Simulation summary

Calculations on lanthanum yttrium oxide (P-3m1, #164) (+1% isotropic strain within the (10-10) plane) with GW (G₀W₀@PBEsol) yield a calculated E_gap of 5.48 eV.
With PBEsol, we obtain for MgAgAs-type hafnium nickel tin (remark: without LO-TO splitting) a highest-frequency Γ mode without LO–TO splitting of 230 1/cm.
With PBE+D3(BJ), we obtain for AsSbSe2Te (R3m) a volume per atom of 25.7 Å^3/atom.
Calculations on orthorhombic nickel germanide with TPSS yield an average DOS within approximately ±0.2 eV of the Fermi level of 0.293 states/eV per atom.